Simulation summary

Formula & Space group & Case & Method & Result \\
\hline
ordered AlP₀.₈As₀.₂ & R3m, rhombohedral & - & r²SCAN & lowest zone-center optical phonon frequency (negative if imaginary) 66.66 cm-1; lattice thermal conductivity at 300 K, averaged over x, y and z 57.24 W/mK; basal-plane (⊥ c) lattice thermal conductivity at T = 300 K 69.68 W/mK; average lattice thermal conductivity of the isotopically pure crystal at 300 K 57.24 W/mK \\
SrHfO₃ (strontium hafnate) & Cmcm, orthorhombic & +3% biaxial strain in the (010) plane & r²SCAN & lowest zone-center optical phonon frequency (negative if imaginary) -87.09 cm-1; average ε∞ 4.074; static refractive index n(0) averaged over directions 2.018 \\